Calculated properties

compound & space group & system & functional & result \\
\hline
rhombohedral Co4NiSi10 & R-3m & - & SevenNet-0 (machine-learned potential) & VRH shear modulus G 14.49 GPa; isotropic Young's modulus in the Voigt–Reuss–Hill (VRH) scheme 42.15 GPa; elastic constant C11 181.3 GPa; elastic constant C12 142.8 GPa; elastic constant C13 135.8 GPa; elastic constant C33 190.2 GPa \\
rhombohedral ordered Mg0.5Zn0.5O & R3m & (0001) biaxial strain, ε = +0.8% & PBE+D3 & V/N 12 Å^3/atom \\